Simulation summary

Task: estimate the DFT-LDA result for TiO₂:Lu (rutile, 2 Lu_Ti + 1 V_O in 16 f.u.) (most stable configuration found, cell and ions fully relaxed, P1 symmetry, ideal rutile axes (a ≤ b)) (remark: the same calculation in PBEsol on the r2SCAN+rVV10 structure missed its lab check; the rutile cell can't hold a distortion that may lower it).
Answer: high-frequency dielectric constant along a 6.38, ion-clamped dielectric constant along b 6.35 and c-axis electronic dielectric constant 7.33

Task: estimate the transition-state theory on r²SCAN+rVV10 result for SiH3Cl adsorbed on clean Ge(100)-p(2×2) with buckled dimers (1.28 nm² supercell, gas pressure 10 Pa).
Answer: log10(equilibrium coverage) of the molecularly adsorbed species at 250 °C, as a fraction of sites and with reactions neglected -7.4

Q: What does r²SCAN-D4/SMD//B3LYP-D4 give for F⁻-induced Si–C bond scission in Si(OH)F₂–CH₃ (low-k SiCOH cluster model) in aqueous solution (with 3 extra explicit water molecules and 1 M etchant, via an associative route) (remark: this method missed its lab check)?
A: The maximum Gibbs energy rise from the reactants or any minimum to a later transition state at 25 °C is 135.7 kJ mol⁻¹ and the log10 of the Eyring rate constant per bond (s⁻¹) at 25 °C and 1 M etchant is -11.0.

Task: estimate the ωB97M-V/SMD//B3LYP-D4 with 12 explicit outer waters result for [RuO₄]- in aqueous media (tetrahedral, doublet).
Answer: mean total intrinsic atomic orbital (IAO) charge of the outer-shell waters -0.23 e

Q: What does HISS give for one added water molecule (whole or as two hydroxyls) in amorphous In2O3 (at a site beside a void where it rests at charge 0 as two hydroxyls, with O bonded to In at 2.14 Å, In at 2.21 Å, In at 2.64 Å, and O bonded to In at 2.25 Å, In at 2.29 Å, In at 2.30 Å, Fermi level at the conduction band minimum, against water vapour) (remark: a learned potential made the glass; not checked against measurements, and a related check on crystals missed; without dispersion; one site in one model; includes a lasting rearrangement of the glass)?
A: The E_f (q = 0) is -1.50 eV.

Task: estimate the ωB97X-D3(BJ) result for the product complex of the gas-phase reaction Zr(N(CH3)2)4 + SiH3NHSiH3 → Zr(N(SiH3)2)(N(CH3)2)3 + HN(CH3)2 (singlet; second reactant: a molecular model of an imide bridge; surface modeled: silicon nitride).
Answer: r_H–N (bond formed during the reaction) 1.02 Å and H-N MBO (bond formed on reaction) 0.93

Task: estimate the optB88-vdW//rev-vdW-DF2 result for cleavage of fluorine from surface-bound SiFI₃, with SiI₃ and F both staying adsorbed, on CoSi₂(111) terminated by silicon (remark: the same calculation in rev-vdW-DF2 missed its lab check; a lower path, on which other bonds change too, may exist; only an estimate, as no saddle converged; further bonds break past the saddle).
Answer: E_a from the adsorbed reactant 1.30 eV and TS energy vs. gas-phase reactant 0.50 eV

Q: What does r²SCAN ΔSCF on r²SCAN+rVV10 geometries give for a Hf atom (bonded to 4 N, and to Mo of the surface) of intact adsorbed Hf(NMe2)4 on clean Mo(110) (adsorbed at an areal density of 0.89/nm²) (remark: not checked against measurements; less sure for a transition metal in a compound)?
A: The core-level Hf 4f7/2 binding-energy shift (relative to Hf bonded to 4 N in gaseous Hf(NMe2)4, after adding the adsorbate-free surface's work function) is -0.45 eV, the initial-state part of the Hf 4f7/2 shift (relative to Hf bonded to 4 N in gaseous Hf(NMe2)4, after adding the adsorbate-free surface's work function) is 2.05 eV and the final-state (screening) part of the Hf 4f7/2 shift (relative to Hf bonded to 4 N in gaseous Hf(NMe2)4, after adding the adsorbate-free surface's work function) is -2.50 eV.

Task: estimate the DFT (r2SCAN) result for niobium trialuminide in I4/mmm, No. 139 (D0_22 structure) (remark: not checked against measurements).
Answer: Schottky defect formation energy per formula unit, non-interacting defects 8.11 eV, formation energy of a well-separated antisite pair 4.76 eV, Al Frenkel pair formation energy for well-separated defects 5.84 eV and Nb Frenkel pair formation energy for well-separated defects 9.18 eV

Task: estimate the r²SCAN-D4//ωB97X-D3(BJ) result for the gas-phase dissociation CrOBr2 → CrOBr + Br (remark: not checked against measurements).
Answer: BDE(0 K) 3.27 eV

Task: estimate the optB86b-vdW on r²SCAN geometries result for substitutional titanium on the molybdenum site (TiMo) in dimolybdenum nitride in I4₁/amd, No. 141 (chemical potentials bounded by the elemental phases or spontaneous vacancy formation, competing compounds not considered) (remark: not checked against measurements; the host's order may not be its lowest; the perfect host can distort, which makes this less sure; may not be converged with the cell's size).
Answer: heat of solution of bulk titanium at the Mo-rich limit -2.62 eV and heat of solution of bulk titanium at the N-rich limit -2.88 eV

Task: estimate the LAK on r²SCAN geometries result for an O atom (bonded to 3 In and 1 Ga; 3.44 Å from the defect) at an O vacancy holding one H (charge -1; as H on metal; the missing O was bonded to 2 In and 1 Zn; nearest metals In at 1.8 Å, In at 1.8 Å, Zn at 2.0 Å, Ga at 3.0 Å and Ga at 3.4 Å) in a-InGaZnO₄ obtained at a quenching rate of 3 K ps⁻¹ (remark: such values missed their lab check; a learned potential made the glass; metals trap two of the electrons, and in HSE06 such forms are almost never as stable as charge +1).
Answer: ¹⁷O quadrupole coupling constant (C_Q) -1.86 MHz

Q: What does DD-PBE0 give for V_O defect in amorphous In-Ga-Zn oxide, In/Ga/Zn = 1/1/2 (remark: a learned potential made the glass; not checked against measurements; in r2SCAN it would probably ionise first at most sites; a larger cell would probably lower r2SCAN's barrier at most sites)?
A: The standard deviation over sites of the lowest single-hop vacancy migration barrier, charge 0 is 0.71 eV.

Task: estimate the r²SCAN+rVV10 result for 6-atom In cluster on H-passivated Si(111) with one H per surface Si atom (remark: this method missed its lab check; reactions weren't searched for, so a lower one may exist).
Answer: relative energy of the surface-bond-cleaving geometry versus the lowest-lying intact geometry 0.02 eV

Task: estimate the PBEsol (partly with r²SCAN force constants) + T-matrix and Boltzmann transport result for substitutional iron on the silicon site (FeSi) in 3C-silicon carbide (defect density 1e20 cm-3, -1 charge state, 5 unpaired spins, electron-phonon scattering not included) (remark: the same calculation in r2SCAN missed its lab check on dopants that give free carriers; the defect's scattering is probably a little low; leaves out scattering by the defect's spin or reorientation; may not be converged in the phonon mesh).
Answer: lattice thermal conductivity κ_L at 300 K including only the force-constant perturbation of the defect 329 W/(m·K)

Task: estimate the rev-vdW-DF2 result for SiH₃N(C(CH₃)(NCH₃))(CH₃)/Ru(101̄5).
Answer: change in zero-point energy upon adsorption -0.06 eV, net Bader charge of the adsorbate -0.43 e, work-function difference between the surface with and without the adsorbate, one adsorbate per 1.35 nm² -0.70 eV and ω_max of the adsorbate (harmonic) 3031 1/cm

Q: What does DFT (r2SCAN) give for an O vacancy holding one H in amorphous Ga-Zn oxide (Ga:Zn = 1:1) (defect charge +1, H lying 2.53 Å from the closest O and bound to Zn at 1.73 and 1.78 Å and to Ga at 2.09 Å) (remark: a learned potential made the glass; this method's wavenumbers just missed their lab check)?
A: The highest H vibrational frequency in the harmonic approximation is 1388 1/cm and the H Bader charge is -0.47 e.

Q: What does PBEsol on HSE06 geometries give for substitutional iridium on the silicon site (IrSi) in alpha-quartz silica (charge 0, spin 3/2, about C1 symmetry, nucleus: Si with 4 O at 1.61 to 1.62 Å, 3.19 Å from the atom with the most spin) (remark: the isotropic part lacks core polarization)?
A: The ²⁹Si isotropic hyperfine coupling constant is -5.14 MHz and the ²⁹Si dipolar hyperfine coupling T (A∥ = a_iso + 2T) is -0.78 MHz.

Q: What does CCSD(T)//ωB97X-D3(BJ) give for the AsOF + O⁺ + 2e⁻ channel in the electron ionization of gas-phase AsO₂F (remark: not checked against measurements)?
A: The 0 K thermochemical threshold energy is 16.24 eV.

Task: estimate the scalar-relativistic r²SCAN result for an isolated pair of neutral W and Pt atoms (lowest electronic state found, the interaction energy over the bare nuclei's repulsion) (remark: not checked against measurements; lacks spin-orbit coupling, which matters here).
Answer: screening function at an interatomic distance of 1.8 Å 2.24e-05, screening function at an interatomic distance of 2 Å -7.27e-05 and screening function at an interatomic distance of 2.2 Å -0.000107

Task: estimate the PW6B95-D3(BJ)//ωB97X-D3(BJ) result for an intermediate of the gas-phase ligand exchange Rh(CH2CHCHCH2)Cp + AlH3 → RhH(CH2CHCHCH2) + AlH2Cp (singlet, with both the old and the new bonds) (remark: not checked against measurements).
Answer: enthalpy change from the free reactants at 298 K -77.1 kJ mol⁻¹

Task: estimate the B2GP-PLYP-D3(BJ)//ωB97X-D3(BJ) result for the gas-phase ion-pair formation e⁻ + SnMe3(NH2) → SnMe3⁺ + NH2⁻ + e⁻ (remark: not checked against measurements).
Answer: 0 K thermochemical threshold energy 8.92 eV

Q: What does transition-state theory on ωB97M-V//r²SCAN+rVV10 give for dimethylbis(methylcyclopentadienyl)hafnium adsorbed on a full inhibitor layer of aniline (bound by aniline + OH* → C6H6N* + H2O; 4.2 per nm²) on amorphous HfO2 with 6.7 OH per nm² (1.19 nm² cell, gas at 10 Pa) (remark: not checked against measurements; crowded by its periodic images; one patch of a glass that a learned potential made; with estimated vibrations)?
A: The log10(equilibrium coverage) of the molecularly adsorbed species at 250 °C, as a fraction of sites and with reactions neglected is -7.0.

Q: What does r²SCAN with a full core hole give for an O atom (neighbours Ga at 1.85 Å (which has 5 O), Ga at 1.86 Å (4 O), Zn at 1.90 Å (4 O)) in a-InGaZnO (In:Ga:Zn = 1:2:1) (undefected host, quenched structure no. 4, broadening width 1 eV, energies corrected to reproduce the experimental peak in ZnO) (remark: such values missed their lab check; a learned potential made the glass)?
A: The X-ray absorption onset E_onset at the O K edge (0.25 Mb criterion) is 532.78 eV, the E_centroid (O K-edge XAS, 528–548 eV) is 539.11 eV, the location of the 1st of 2 maxima in the O K-edge absorption cross-section is 535.2 eV and the O K-edge absorption peak energy (2nd of 2 peaks) is 540.5 eV.

Task: estimate the B2GP-PLYP-D3(BJ)//ωB97X-D3(BJ) result for dissociative electron attachment to gas-phase C₂H₂ yielding C₂H⁻ + H (parent molecule: acetylene) (remark: not checked against measurements).
Answer: 0 K thermochemical threshold energy 2.71 eV

Q: What does ωB97M-V//ωB97X-D3(BJ) give for gaseous HfF2(NH3) (name: amminedifluorohafnium) (remark: not checked against measurements)?
A: The negative-ion vertical detachment energy (ion made up of loosely held fragments) is 1.28 eV.

Q: What does PBE0-D3(BJ)//ωB97X-D3(BJ) give for the product complex of the gas-phase reaction Si(CH3)3(OCH3) + Si(O)(OSiH3)3 → Si(CH3)3(OCH2) + Si(OH)(OSiH3)3 (doublet; second reactant: a molecular model of a non-bridging oxygen, which is an Si-O radical; surface modeled: silica) (remark: not checked against measurements)?
A: The enthalpy change from the free reactants at 298 K is -146.8 kJ mol⁻¹.

Task: estimate the PBEsol on r²SCAN geometries result for an additional bismuth atom in the amorphous TaN matrix (initially placed in the largest voids and relaxed, averaged over sites) (remark: the same calculation in r2SCAN missed its lab check; a learned potential made the glass; other atoms move most in some hops; single hops understate the barrier to diffusion).
Answer: lowest single-hop migration barrier 3.02 eV and solution energy at the saddle point of the lowest-barrier hop, relative to bulk Bi 5.02 eV

Task: estimate the B2GP-PLYP-D3(BJ)//ωB97X-D3(BJ) result for the gas-phase dissociative ionization e⁻ + SiMeBr2 → SiBr2⁺ + CH3 + 2 e⁻ (remark: not checked against measurements).
Answer: 0 K thermochemical threshold energy 11.19 eV

Q: What does r²SCAN+rVV10 give for ZnMe2 adsorbed on bare TiN(100) (molecular adsorbate, areal density 0.86 nm⁻²)?
A: The E_def(surface) is 0.13 eV, the adsorbate deformation energy is 0.50 eV, the interaction energy of the deformed adsorbate and surface is -1.71 eV and the non-local dispersion part of the adsorption energy is -0.40 eV.

Task: estimate the HSE06 on r²SCAN geometries result for a Zn atom (neighbours O at 1.88, 1.98, 2.00 and 2.01 Å; nearest metal Ga at 2.92 Å; 2.54 Å from the defect) at an O vacancy holding two H (charge +1; as two H on metals; the missing O was bonded to 1 In and 3 Zn; nearest metals Zn at 1.8 Å, Zn at 1.9 Å, Zn at 2.1 Å, In at 2.6 Å and Ga at 3.2 Å) in amorphous In-Ga-Zn oxide (In:Ga:Zn = 1:1:4) (remark: a learned potential made the glass; the isotropic part lacks core polarization; this form is never the stable one in HSE06).
Answer: ⁶⁷Zn isotropic hf coupling -6.6 MHz, smallest-magnitude principal value of the ⁶⁷Zn hyperfine tensor -6.3 MHz, intermediate-magnitude principal value of the ⁶⁷Zn hyperfine tensor -6.7 MHz and ⁶⁷Zn hyperfine coupling A_zz (largest-magnitude principal value) -6.9 MHz

Q: What does r²SCAN+rVV10 give for P42/nmc tetragonal Hf₀.₅Zr₀.₅O₂, La on 6.25% of cation sites, compensating O vacancies on 1.56% of O sites (zero external stress, random alloy modelled by one Hf₁₅Zr₁₅La₂O₆₃ SQS) (remark: the tetragonal cell is distorted, and is tetragonal only on average; the atoms moved further after the cell was relaxed, which leaves some stress)?
A: The density ρ is 8.130 g/cc and the effective IR-active phonon frequency is 198 1/cm.